At the r2SCAN + Landauer transport level, the Mn-doped Σ13 (510)[001] symmetric tilt GB in fcc Cu (substituted for Cu, areal solute concentration 1.02 atoms/nm²) (remark: this method missed its lab check on pure metals' clean boundaries; the functionals differ widely on the added resistance; what a magnetic solute adds depends strongly on the functional; may not be converged) shows a specific resistance of one spin channel alone (spin up) of 0.228 fΩ m² and a specific resistance of one spin channel alone (spin down) of 0.288 fΩ m².